1. PaEuP2 (space group R-3m, no. 166): r²SCAN unscreened intraband plasma energy 1.87 eV, minimum unscreened ħω_p over polarizations 1.79 eV, lowest plasmon energy ħω_pl 12.48 eV, total solar absorptance of an opaque surface 60 %, visible light transmission (VLT) through a 10 nm film 34 %, energy width ΔE of the hyperbolic window 0.00 eV
2. TiScAgS4 (space group Imma, no. 74): r²SCAN Eg (r2SCAN, no SOC) 0.08 eV
3. AgCsB2Cl8 (space group P-3, no. 147): r2SCAN+rVV10 cell volume per atom 23.8 Å³ per atom
4. PtYSi (space group P-6m2, no. 187): r²SCAN n(Y 4d) per atom summed over filled states 1.9, occupied Y 4d band centre relative to EF -2.77 eV, n(Pt 5d) per atom summed over filled states 9.0, occupied Pt 5d band centre relative to EF -3.93 eV, n(Si 3p) per atom summed over filled states 3.1, occupied Si 3p band centre relative to EF -3.10 eV